Simulation summary

| Formula | Space group | Case | Functional | Remark | Result |
|---|---|---|---|---|---|
| Ti2GaC | R-3m | (11-20) surface, 9.1 Å film | DFT-r2SCAN | - | near-Fermi-level density of states (DOS, window half-width ≈ 0.2 eV) 0.650 states/eV per atom |
| Fe3Co intermetallic | P4/nmm | (100) surface, 5.6 Å thin film | DFT-PBEsol | - | near-Fermi-level density of states (DOS, window half-width ≈ 0.2 eV) 1.120 states/eV per atom; near-EF spin polarization -51.21 %; largest atomic spin magnetic moment 2.901 μ_B |
| Mn4FeNi5 | P4/mmm | (101) surface, 10.7 Å film | DFT-r2SCAN | - | near-Fermi-level density of states (DOS, window half-width ≈ 0.2 eV) 0.335 states/eV per atom; largest atomic spin magnetic moment 4.149 μ_B |
| zirconium iron silicide Zr2FeSi2 | C2/m | - | DFT-r2SCAN | - | near-Fermi-level density of states (DOS, window half-width ≈ 0.2 eV) 0.484 states/eV per atom |
| AgZn4 intermetallic | C2/m | (100) surface, 11.8 Å thin film | DFT-HSE06 | - | near-Fermi-level density of states (DOS, window half-width ≈ 0.2 eV) 0.224 states/eV per atom |
| Ca3Pt4Ga2 intermetallic | C2/m | (001) surface, 16.9 Å thin film | DFT-PBEsol | doubtful | near-Fermi-level density of states (DOS, window half-width ≈ 0.2 eV) 0.432 states/eV per atom |
| Tb2BiO2 | I4/mmm | (101) surface, 3.7 Å film | DFT-PBEsol | - | near-Fermi-level density of states (DOS, window half-width ≈ 0.2 eV) 2.513 states/eV per atom; near-EF spin polarization -86.22 %; largest atomic spin magnetic moment 5.741 μ_B |
| ThCd2 intermetallic | P6/mmm | (10-11) surface, 13.3 Å thin film | mBEEF | doubtful | near-Fermi-level density of states (DOS, window half-width ≈ 0.2 eV) 0.803 states/eV per atom |
| lanthanum palladium zinc silicide LaPdZn2Si | Imm2 | (010) surface, 8.6 Å thin film | DFT-r2SCAN | doubtful | near-Fermi-level density of states (DOS, window half-width ≈ 0.2 eV) 0.487 states/eV per atom |
| RhBi2 intermetallic | P2_1/c | (001) surface, 9.3 Å thin film | r2SCAN+D3(BJ)-ATM | - | near-Fermi-level density of states (DOS, window half-width ≈ 0.2 eV) 0.603 states/eV per atom |
| MoRh3Zn2 intermetallic | P4/mmm | - | r2SCAN+SOC | - | near-Fermi-level density of states (DOS, window half-width ≈ 0.2 eV) 0.590 states/eV per atom |
| Mg2ScPd | F-43m | (110) surface, 9.4 Å film | DFT-PBEsol | - | near-Fermi-level density of states (DOS, window half-width ≈ 0.2 eV) 0.827 states/eV per atom |
| titanium molybdenum carbide Ti4MoC4 | I4/m | (100) surface, 10.1 Å thin film | DFT-HSE06 | - | near-Fermi-level density of states (DOS, window half-width ≈ 0.2 eV) 0.325 states/eV per atom |
| MgAu2Bi intermetallic | P4/mmm | - | BEEF-vdW | - | near-Fermi-level density of states (DOS, window half-width ≈ 0.2 eV) 0.322 states/eV per atom; average Fermi velocity 9.063 10⁵ m/s |
| scandium nickel gallium germanide Sc4Ni2GaGe4 | C2/m | (110) surface, 3.8 Å thin film | DFT-PBEsol | - | near-Fermi-level density of states (DOS, window half-width ≈ 0.2 eV) 0.851 states/eV per atom |
| La2PtPd2 | Immm | (001) surface, 12.1 Å film | DFT-r2SCAN | - | near-Fermi-level density of states (DOS, window half-width ≈ 0.2 eV) 0.679 states/eV per atom |